r2SCAN+rVV10 shifted to the HSE06 gap run on C14H10 in P21 finished: refractive index at long wavelengths = 1.94, electronic permittivity = 3.78, refractive index at 589 nm = 2.05, birefringence at long wavelengths = 0.586, birefringence at 589 nm = 0.725, Abbe number = 11
r2SCAN+rVV10 shifted to the HSE06 gap run on C13H9IN2O6 in No. 2 finished: refractive index at long wavelengths = 1.85, electronic permittivity = 3.43, refractive index at 589 nm = 1.91, birefringence at long wavelengths = 0.508, birefringence at 589 nm = 0.573, Abbe number = 18
r2SCAN shifted to the HSE06 gap run on AlP2O6F in No. 15 finished: refractive index at long wavelengths = 1.52, electronic permittivity = 2.32, refractive index at 589 nm = 1.53, birefringence at long wavelengths = 0.033, birefringence at 589 nm = 0.035, Abbe number = 92
r2SCAN+rVV10 shifted to the HSE06 gap run on Rb2CaCdP2 in Ibam finished: refractive index at long wavelengths = 2.53, electronic permittivity = 6.42, refractive index at 589 nm = 3.01, birefringence at long wavelengths = 0.146, birefringence at 589 nm = 0.284, onset of direct absorption at 1 per μm = 2.10 eV